Calculations on a neutral calcium vacancy defect in CaSeO₄ (I4₁/a) (24-atom cell) with DFT-LDA yield a net spin moment of the cell of 2 μB and a largest spin moment on one atom of 0.266 μB.
Calculations on substitutional ruthenium in fcc Ni (1 in 27) with DFT (PBE) (remark: doubtful) yield a net spin moment of the cell of 17.8 μB.